DFT results

crystal & system & theory & remark & result \\
\hline
Si–H oxidation in SiH(GeH$_{3}$)$_{2}$–H (SiGe cluster model) by H$_{2}$O$_{2}$(aq) & explicit solvation by 3 extra waters, 1 molar etchant, oxidation in more than one elementary step & ωB97M-V/C-PCM//B3LYP-D4 & this method missed its lab check & ΔG‡(25 °C, largest rise from reactants or any earlier minimum) 146.8 kJ/mol; log10 of the pseudo-first-order Eyring rate constant per bond in s⁻¹ at 25 °C and 1 mol/L etchant -12.9 \\
cleavage of the Si–N bond by aqueous F⁻ in the Si(CH$_{3}$)(OH)$_{2}$-NHSiH$_{3}$ cluster model of SiCN & plus 3 explicit H2O, etchant conc. 1 M, proceeding associatively & r²SCAN-D4/SMD//B3LYP-D4 & this method missed its lab check; ωB97M-V's Si-N barriers are far below those from measured etch rates & ΔG‡(25 °C, largest rise from reactants or any earlier minimum) 64.4 kJ/mol; log10 of the pseudo-first-order Eyring rate constant per bond in s⁻¹ at 25 °C and 1 mol/L etchant 1.5 \\
HF$_{2}$⁻ attack on a Ge(SiH$_{3}$)$_{2}$F-SiH$_{3}$ cluster representing SiGe with Ge–Si bond rupture in aqueous medium & 3 additional explicit water molecules, 1 M etchant, direct pathway without adduct formation & PBE0-D3(BJ)/SMD//B3LYP-D4 & this method missed its lab check; ωB97M-V's barriers for Ge and SiGe are far above those from measured etch rates & ΔG‡(25 °C, largest rise from reactants or any earlier minimum) 154.3 kJ/mol; log10 of the pseudo-first-order Eyring rate constant per bond in s⁻¹ at 25 °C and 1 mol/L etchant -14.2 \\
H$_{3}$PO$_{4}$-induced splitting of Si(OSiH$_{3}$)$_{2}$(OH)-OSiH$_{3}$ (SiO$_{2}$ model cluster) at its Si–O bond under aqueous conditions & plus 3 explicit H2O, etchant conc. 1 M, proceeding associatively & r²SCAN-D4/SMD//B3LYP-D4 & this method missed its lab check & ΔG‡(25 °C, largest rise from reactants or any earlier minimum) 74.3 kJ/mol; log10 of the pseudo-first-order Eyring rate constant per bond in s⁻¹ at 25 °C and 1 mol/L etchant -0.2 \\
Si–Cl bond cleavage by F⁻ in SiH(SiH$_{3}$)$_{2}$–Cl (a cluster model of halogen-etched silicon) in aqueous solution & 3 additional explicit waters, etchant concentration 1 mol/L, associative mechanism, alternative to the lowest-energy path located & PBE0-D3(BJ)/SMD//B3LYP-D4 & this method missed its lab check; rough, as a constrained structure stands in for a saddle & ΔG‡(25 °C, largest rise from reactants or any earlier minimum) 38.8 kJ/mol \\
the aqueous oxidation of the Si-Ge bond of Si(OSiH3)(GeH3)2-GeH3 (a cluster model of SiGe under its native oxide) by peracetic acid & 3 further explicit waters, etchant at 1 mol/L, an alternative to the lowest path found, multistep oxidation & r²SCAN-D4/SMD//B3LYP-D4 & this method missed its lab check; ωB97M-V's barriers for Ge and SiGe are far above those from measured etch rates & ΔG‡(25 °C, largest rise from reactants or any earlier minimum) 77.8 kJ/mol \\
H$_{2}$SO$_{4}$-induced splitting of Ga(OH)$_{2}$(H$_{2}$O)-AsH$_{2}$ (GaAs model cluster) at its Ga–As bond under aqueous conditions & 3 more waters included explicitly, 1 mol dm⁻³ etchant with its components already associated, metal first takes up the new ligand & r²SCAN-D4/SMD//B3LYP-D4 & this method missed its lab check; the metal has fewer neighbors than in many solids, so may react far more easily than its film; the metal may hold too few waters; ωB97M-V's barriers on metals are below measured ones & activation free energy at 25 °C (largest rise from the reactants or any earlier minimum, on or off the pathway) 58.5 kJ/mol; common logarithm of the transition-state theory (TST) rate per bond per second with 1 molar pre-associated etchant at 25 °C 2.6 \\
OH⁻ attack in water that opens the SiF$_{2}$O(SiH$_{2}$O)$_{2}$ ring (a cluster mimicking strained SiO$_{2}$) at the Si–O bond of SiF$_{2}$-O & plus 3 explicit H2O, etchant conc. 1 M, proceeding associatively & LC-ωPBE-D3(BJ)/SMD//B3LYP-D4 & this method missed its lab check & ΔG‡(25 °C, largest rise from reactants or any earlier minimum) 42.1 kJ/mol; log10 of the pseudo-first-order Eyring rate constant per bond in s⁻¹ at 25 °C and 1 mol/L etchant 5.4 \\
cleavage of the Ge–O bond by aqueous F⁻ in the GeCl$_{3}$-OGeH$_{3}$ cluster model of GeO$_{2}$ & 3 additional explicit waters, etchant concentration 1 mol/L, associative mechanism, alternative to the lowest-energy path located & ωB97M-V/SMD//B3LYP-D4 & this method missed its lab check & ΔG‡(25 °C, largest rise from reactants or any earlier minimum) 49.7 kJ/mol \\
the aqueous cleavage of the In-O bond of In(OH)2(H2O)-OIn(OH)2(H2O) (a cluster model of In2O3) by HCl & 3 further explicit waters, etchant at 1 mol/L, its parts already together, a path on which the metal first binds the new group & ωB97M-V/C-PCM//B3LYP-D4 & this method missed its lab check; the metal has fewer neighbors than in many solids, so may react far more easily than its film; the metal may hold too few waters; ωB97M-V's barriers on metals are below measured ones; forms with a further bridge, which can be much lower, were left out & ΔG‡(25 °C, largest rise from reactants or any earlier minimum) 38.8 kJ/mol; common logarithm of the transition-state theory (TST) rate per bond per second with 1 molar pre-associated etchant at 25 °C 6.0 \\
aqueous cleavage of the Si-O bond of Si(OH)3-OSO2OH (a cluster model of SiO2 in sulfuric acid) by H3PO4 & plus 3 explicit H2O, etchant conc. 1 M, proceeding associatively & LC-ωPBE-D3(BJ)/SMD//B3LYP-D4 & this method missed its lab check & ΔG‡(25 °C, largest rise from reactants or any earlier minimum) 37.0 kJ/mol; log10 of the pseudo-first-order Eyring rate constant per bond in s⁻¹ at 25 °C and 1 mol/L etchant 6.3 \\
the aqueous oxidation of the Ge-Si bond of Ge(SiH3)F2-SiH3 (a cluster model of SiGe) by peracetic acid & 3 further explicit waters, etchant at 1 mol/L, multistep oxidation & LC-ωPBE-D3(BJ)/SMD//B3LYP-D4 & this method missed its lab check; ωB97M-V's barriers for Ge and SiGe are far above those from measured etch rates & ΔG‡(25 °C, largest rise from reactants or any earlier minimum) 94.9 kJ/mol; log10 of the pseudo-first-order Eyring rate constant per bond in s⁻¹ at 25 °C and 1 mol/L etchant -3.8 \\